Computed values

Calculations on a Zn atom (bonded to 4 O; 2.58 Å from the defect) at interstitial H (charge +1; as a hydroxyl; nearest metals Ga at 2.3 Å, Zn at 2.6 Å, In at 2.6 Å, Zn at 3.1 Å and Zn at 3.4 Å) in amorphous InGaZnO4 of low density (5.24 g/cm³) with r2SCAN (remark: not checked against measurements; a learned potential made the glass; without the cell's charged background, about 0.2 eV higher per unit of positive charge; with the core hole its sign may differ) yield a Zn 1s BE shift (initial state only) vs. mean Zn BE of the defect-free film of 0.30 eV and an initial-state chemical shift of the Zn 1s XPS binding energy from the same atom's defect-free value of 0.51 eV.